According to RPBE, a (0001)-oriented Au2N5Zr6 surface [R-3m] (slab: large) has a ΔE_F (RPBE) of 0.22 eV.
According to RPBE, a (001)-oriented C3Ga5Mo6Zn surface [Cmc21] (slab: large) has a ΔE_F (RPBE) of -1.18 eV.